Simulation summary

We ran RPBE//rev-vdW-DF2 on Pt(CH3) adsorbed on Pt(111) (remark: the same calculation in rev-vdW-DF2 missed its lab check) and found that its E_f [reference phases: Pt(s), CH₄(g), H₂(g)] is 1.28 eV.
When V_O + H near the interface of a-HfO₂ on a-In₃GaZn₂O₈ (d_int = 0.1 Å (in a-HfO₂, from interface #1)) is calculated with DFT (r2SCAN) (remark: one site in one model; one charge is only metastable; the passivant doesn't stay bonded at the defect; includes a wider rearrangement of the stack; the same calculation in HSE06 missed its lab check), the (+3/+2) charge transition level above the VBM of amorphous In₃GaZn₂O₈ is 4.29 eV.
We ran rev-vdW-DF2 on r2SCAN+rVV10 geometries on the reaction Si-O + H2 → Si-H + H-O of one molecule with one Si-O bond in amorphous phase of Si₂N₂O (attack at the Si of one SiO1N3 unit, 1.64 Å bond taken as typical, leaving O shared by 2 Si with a bridging angle of 157°) (remark: barely checked against measurements; a learned potential made the glass; probably about 0.2 eV too low, to judge by coupled cluster on molecules) and found that its transition-state energy relative to the gas-phase molecule and pristine glass is 2.86 eV and its activation energy relative to the molecule's lowest-energy state next to the bond is 2.76 eV.
We ran r2SCAN+rVV10 on free-standing monolayer phosphorene with an Na adatom (remark: depends on the cell's size; not checked against measurements) and found that its E_form (neutral, bcc Na reference) is -0.48 eV.
When the etch step (*Si)2(*SiCl)Si• + CHF3(g) → (*Si)2(*SiCl)SiF + CHF2(g) (the dangling bond taking F from CHF3) on Cl-terminated Si(100)-(2×1) (one Cl per dimer atom) (periodic slab with a lateral area of 1.18 nm²) is calculated with r2SCAN+rVV10, the transition-state shift in the cell's outward dipole moment, referenced to the surface before the step is 0.34 e Å, the Hirshfeld charge of the reacting Si in the TS is 0.09 e, the Hirshfeld charge of the reacting C in the TS is 0.25 e, the Hirshfeld charge of the reacting F in the TS is -0.14 e and the Δμ⊥ per cell (outward positive, post-step minus pre-step surface, any gas product gone) is -0.07 e Å.
We ran DFT (r2SCAN) on the N-Sn pair (N(O)–Sn(Si)) in alpha-quartz silica (q = -1) (remark: such values missed their lab check) and found that its initial-state Si 2p core-level binding energy shift relative to the pristine crystal for an atom 4.0 Å from the defect center is -1.06 eV.
We ran HSE06 on r2SCAN geometries on a Zn atom (bonded to 4 O; 3.99 Å from the defect) (the higher in coupling of 2 such) at an O vacancy holding one H (charge -1; as H on metal; the missing O was bonded to 1 In and 3 Zn; nearest metals Zn at 1.5 Å, Zn at 1.7 Å, Zn at 1.8 Å, Zn at 2.6 Å and Zn at 2.9 Å) in amorphous In-Zn mixed oxide with a molar In-to-Zn ratio of 1:3 (remark: such values missed their lab check; a learned potential made the glass; metals trap two of the electrons, and in HSE06 such forms are almost never as stable as charge +1) and found that its C_Q (e²qQ/h) of ⁶⁷Zn is -19.4 MHz.
We ran RPBE//r2SCAN+rVV10 on the reaction Al(iBu)3 → Al(iBu)2* + iBu* (Al(iBu)3 = triisobutylaluminium) on bare Mo(110) slab (lateral cell area: 1.54 nm²) (remark: r2SCAN+rVV10 missed its lab check on barriers) and found that its Ea from the adsorbed state is 0.05 eV and its TS energy relative to separated reactants is -0.01 eV.
We ran r2SCAN+rVV10 on rescaled rev-vdW-DF2 geometries on substitutional Ge at the Cu site 1.0 Å below the Al-terminated θ-CuAl₂(001) surface (off-site relaxation of Ge) (remark: the same calculation in rev-vdW-DF2 missed its lab check on pure metals) and found that its substitution energy of Ge for Cu relative to bulk Ge and bulk Cu is 0.60 eV and its energy change on moving the impurity to this site from an equivalent site 3.5 Å below the surface is -0.84 eV.
We ran DFT (r2SCAN) on tetragonal (P42/nmc) Hf0.5Zr0.5O2 with Si on 6.25% of the cation sites (clamped to the polar phase's (001) plane at +1% biaxial strain, in its own lowest orientation, one quasi-random Hf15Zr15Si2O64 cell) (remark: the same calculation in r2SCAN+rVV10 missed its lab check; the tetragonal cell is distorted, and is tetragonal only on average) and found that its total energy minus that of the monoclinic film is 29.5 meV per formula unit.
We ran r2SCAN+rVV10 on the tetragonal (P42/nmc) phase of HfO₂ with cation-site Al on 12.5% of cation sites and anion-site F on 6.25% of anion sites (0 GPa, Hf₂₈Al₄O₆₀F₄ quasirandom supercell, single configuration) (remark: this method missed its lab check; a more distorted form of the stress-free polar phase is lower; the tetragonal cell is distorted, and is tetragonal only on average) and found that its relative energy with respect to the ferroelectric Pca2_1 phase is -17.7 meV per formula unit.
When dissociation of adsorbed SiF₂N(CH₃)₂ into SiFN(CH₃)₂* and F* on Si-terminated TaSi₂(101̄2) is calculated with r2SCAN+rVV10//rev-vdW-DF2 (remark: not checked against measurements), the energy change of the surface reaction, each species adsorbed on its own is 0.68 eV.
We ran RPBE on r2SCAN+rVV10 geometries on a wurtzite-type GaN(0001) capacitor with Ti-terminated TiC(111) electrodes at zero bias (sharp-interface monodomain model, 8 cation planes, TiC (NaCl prototype, Fm-3m) strained to the film's in-plane cell) (remark: the same calculation in HSE06 missed its lab check; a band edge is near the Fermi level in r2SCAN+rVV10, so carriers may spill into the film; in GaN, electron barriers came out too high and hole barriers too low) and found that its electron SBH at the interface on the tail side of the polarization vector is -0.06 eV, its electron barrier Φe at the interface with positive bound polarization charge is 0.78 eV, its hole barrier Φh at the interface with negative bound polarization charge is 2.07 eV and its hole SBH at the interface on the head side of the polarization vector is 1.23 eV.
When oxygen vacancy in amorphous gallium–zinc oxide (Ga:Zn atomic ratio 1:1) (averaged across sites) is calculated with HISS (remark: a learned potential made the glass; not checked against measurements; in r2SCAN it would probably ionise first at most sites; a larger cell would probably lower r2SCAN's barrier at some sites), the minimum activation energy for a single vacancy jump, charge state 0 is 2.02 eV.
When a BaTiO₃(001) thin-film capacitor (polar tetragonal P4mm phase) with TiN(001) electrodes at zero bias (short circuit) (16 cation planes thick, ending in TiO2 below and BaO above, rock-salt TiN strained to fit the film, abrupt single-domain model, polarized away from the top interface, planes counted from the interface that the polarization points away from) is calculated with r2SCAN+rVV10 (remark: not checked against measurements; the electrode is strained by up to 6.1%), the plane-resolved DOS at E = EF in cation plane no. 1 is 0.018 per eV per cation, the plane-resolved DOS at E = EF in cation plane no. 2 is 0.15 per eV per cation, the plane-resolved DOS at E = EF in cation plane no. 3 is 0.0040 per eV per cation, the plane-resolved DOS at E = EF in cation plane no. 4 is 0.56 per eV per cation, the plane-resolved DOS at E = EF in cation plane no. 5 is 0.0060 per eV per cation and the plane-resolved DOS at E = EF in cation plane no. 6 is 0.40 per eV per cation.
We ran BEEF-vdW on rescaled rev-vdW-DF2 geometries on one N atom filling a single Al vacancy 4.2 Å beneath the Al/Ru-terminated (110) facet of RuAl (off-site relaxation of N) (remark: the same calculation in rev-vdW-DF2 missed its lab check on pure metals) and found that its substitutional impurity formation energy (μ_N set by gaseous NH₃ minus 3/2 H₂, μ_Al by bulk solid Al) is 4.72 eV.
We ran r2SCAN+rVV10 on 1T-TiS₂ monolayer, free-standing, with one top-side S point vacancy and one Cu atom (at the energy maximum along the penetration reaction coordinate) (remark: the spin state depends on the k-mesh) and found that its Hirshfeld magnetic moment of Cu is 0.03 Bohr magnetons and its net spin moment is 0.91 Bohr magnetons.
When the elementary step *OH → *H + *O on the Si-terminated tetragonal MoSi₂(112) surface is calculated with harmonic transition-state theory on RPBE//rev-vdW-DF2 (remark: the surface itself rearranges), the log10 of the forward rate constant in s⁻¹ at 200 °C is -4.4, the log10 of the forward rate constant in s⁻¹ at 300 °C is -1.5, the log10 of the forward rate constant in s⁻¹ at 400 °C is 0.6 and the log10 of the backward rate constant in site⁻¹ s⁻¹ at 300 °C and unit coverages is -0.2.
When *SiHCH₃ → *SiCH₃ + *H over Cu(111) is calculated with rev-vdW-DF2, the dTS(Si-H), breaking bond is 2.08 Å, the abs(ν_imag) at the TS, rigid slab is 453 cm^-1, the transition-state net Bader charge of the adsorbate is 0.18 e and the ZPE difference between transition state and initial state is -0.08 eV.
When the reaction OH* + Hacac → acac* + H2O (Hacac = acetylacetone (enol)) on TiN(111), with a full layer of O in the places of the next N, and H on one O in three (0.93 nm² cell, gas at 10 Pa) is calculated with transition-state theory on r2SCAN+rVV10 (remark: this method missed its lab check on sticking probabilities; a higher saddle may lie on the way), the Arrhenius activation energy referenced to the adsorbed state at 250 °C is 3.00 eV, the log10 A (s⁻¹), reaction from the adsorbed state, 250 °C is 13.3, the log10 of the first-order rate constant for reaction of the adsorbed species, in s⁻¹, at 250 °C is -15.6, the base-10 logarithm of the reverse rate coefficient in s⁻¹ at 250 °C is -5.6 and the log10 of the reaction probability at 250 °C is -24.4.
When P2* cracking to 2 atomic P* on a NiSi(111) slab with an Ni/Si mixed termination is calculated with rev-vdW-DF2 (remark: this method missed its lab check), the activation energy (Ea) relative to the adsorbed reactant state is 0.40 eV.
When a free-standing (101) slab of polar orthorhombic (Pca21) HfO₂ with 8 cation layers (polar axis along c, under -3% biaxial strain, 1 OH⁻ adsorbed on the positive surface and 1 H⁺ on the negative surface per 34 Å² cell) is calculated with PBEsol on r2SCAN+rVV10 geometries (remark: not checked against measurements; rough, as the bare film leaves this phase), the E(products) − E(reactants) per pair of charges put on the faces when the bare slab takes up H₂O is -2.835 eV.
When the formation of SiHOCH(CH₃)₂* and an adsorbed hydrogen atom from SiH₂OCH(CH₃)₂* on silicon-terminated C49-type TiSi₂(021) (Miller indices for a < c < b) is calculated with harmonic transition-state theory on optB88-vdW//rev-vdW-DF2 (remark: the same calculation in rev-vdW-DF2 missed its lab check on barriers), the log10 of the forward rate constant in s⁻¹ at 200 °C is 7.9, the log10 of the forward rate constant in s⁻¹ at 300 °C is 8.7 and the log10 of the forward rate constant in s⁻¹ at 400 °C is 9.4.
When a free pair of neutral copper and zirconium atoms (lowest state found, E(AB) − E(A) − E(B)) is calculated with scalar-relativistic LDA (remark: not checked against measurements), the interaction energy ΔE_int at 1.2 Å is 42.32 eV, the interaction energy ΔE_int at 1.3 Å is 25.57 eV, the interaction energy ΔE_int at 1.4 Å is 15.09 eV, the interaction energy ΔE_int at 1.5 Å is 8.523 eV, the interaction energy ΔE_int at 1.6 Å is 4.392 eV and the interaction energy ΔE_int at 1.8 Å is 0.007 eV.